A Zn atom (bonded to 4 O; 3.33 Å from the defect) at an O vacancy (charge +2; the missing O was bonded to 4 Zn; nearest metals Zn at 1.9 Å, Zn at 2.0 Å, Zn at 2.3 Å, Zn at 2.4 Å and Ga at 2.9 Å) in amorphous gallium zinc oxide with an atomic Ga:Zn ratio of 1:5 was studied in LAK on r²SCAN geometries (remark: such values missed their lab check; a learned potential made the glass; the sign means little, as η is near 1), where its electric quadrupole interaction constant C_Q(⁶⁷Zn) equals -16.7 MHz. Within r2SCAN, a Zn atom (bonded to 4 O; 3.96 Å from the defect) at an O vacancy with one H 4.0 Å away (charge -1; as H on metal; the missing O was bonded to 1 Ga and 2 Zn; the metals nearest to the vacant site are Zn at 1.4 Å, Zn at 1.7 Å, Ga at 2.1 Å, Ga at 3.1 Å and Zn at 3.2 Å) in amorphous gallium zinc oxide with an atomic Ga:Zn ratio of 1:2 (remark: such values missed their lab check; a learned potential made the glass; metals trap two of the electrons, and in HSE06 such forms are almost never as stable as charge +1) is found to have an electric quadrupole interaction constant C_Q(⁶⁷Zn) of 24.9 MHz and an asymmetry parameter of the nuclear quadrupole interaction of 0.56. Within HSE06 on r²SCAN geometries, a Zn atom (bonded to 4 O; 3.95 Å from the defect) at an O vacancy (charge +2; the missing O was bonded to 4 Zn; nearest metals Zn at 2.0 Å, Zn at 2.1 Å, Zn at 2.3 Å, Zn at 2.5 Å and Zn at 3.5 Å) in amorphous indium zinc oxide with an atomic In:Zn ratio of 1:2 (remark: such values missed their lab check; a learned potential made the glass; includes a lasting rearrangement of the glass) is found to have an electric quadrupole interaction constant C_Q(⁶⁷Zn) of 22.5 MHz. Within r²SCAN with semicore states, a Zn atom (bonded to 4 O at 1.93 to 2.10 Å) in amorphous indium zinc oxide with an atomic In:Zn ratio of 1:5 (no defects, quench #6) (remark: such values missed their lab check; a learned potential made the glass) is found to have an electric quadrupole interaction constant C_Q(⁶⁷Zn) of -25.0 MHz. Within r²SCAN with semicore states, a Zn atom (bonded to 4 O at 1.89 to 2.09 Å) in a-InGaZnO (In:Ga:Zn = 1:3:6) (no defects, quench #7) (remark: such values missed their lab check; a learned potential made the glass; the sign means little, as η is near 1) is found to have an electric quadrupole interaction constant C_Q(⁶⁷Zn) of -26.2 MHz.